Calculated properties

crystal, space group, case, theory, result
monoclinic C14H12Cl3N5Os, #15, Os-189 Moessbauer spectrometry, r²SCAN+rVV10, electric quadrupole interaction parameter eQV_zz for osmium 26.81 mm/s; principal component of the electric field gradient at the osmium site 37.6 ×10²¹ V/m²; quadrupole asymmetry parameter for osmium 0.72
KOsF8, P4/nmm, 189Os Mössbauer spectrum, DFT-r2SCAN, electric quadrupole interaction parameter eQV_zz for osmium -13.79 mm/s; principal component of the electric field gradient at the osmium site -19.4 ×10²¹ V/m²; quadrupole asymmetry parameter for osmium 0.00
BaRuV2O8, C2/m, 99Ru Mössbauer spectrum, DFT-r2SCAN, electric quadrupole interaction parameter eQV_zz for ruthenium 1.10 mm/s; principal component of the electric field gradient at the ruthenium site 14.2 ×10²¹ V/m²; quadrupole asymmetry parameter for ruthenium 0.23
UNpNiOs, F-43m, 189Os Mössbauer spectrum, DFT-r2SCAN, electric quadrupole interaction parameter eQV_zz for osmium 0.20 mm/s; principal component of the electric field gradient at the osmium site 0.28 ×10²¹ V/m²; quadrupole asymmetry parameter for osmium 0.00
marcasite-type As2Os, -, Os-189 Moessbauer spectrometry, DFT-r2SCAN, electric quadrupole interaction parameter eQV_zz for osmium 26.32 mm/s; principal component of the electric field gradient at the osmium site 37.0 ×10²¹ V/m²; quadrupole asymmetry parameter for osmium 0.56
KOsOF4, C2/m, 189Os Mössbauer spectrum, DFT-r2SCAN, electric quadrupole interaction parameter eQV_zz for osmium -24.72 mm/s; principal component of the electric field gradient at the osmium site -34.7 ×10²¹ V/m²; quadrupole asymmetry parameter for osmium 0.28
monoclinic CrLi4O6Os, #5, Os-189 Moessbauer spectrometry, DFT-r2SCAN, electric quadrupole interaction parameter eQV_zz for osmium -1.40 mm/s; principal component of the electric field gradient at the osmium site -1.96 ×10²¹ V/m²; quadrupole asymmetry parameter for osmium 0.51
trigonal Ba3O9OsY2, #164, Os-189 Moessbauer spectrometry, DFT-r2SCAN, electric quadrupole interaction parameter eQV_zz for osmium -1.44 mm/s; principal component of the electric field gradient at the osmium site -2.03 ×10²¹ V/m²; quadrupole asymmetry parameter for osmium 0.00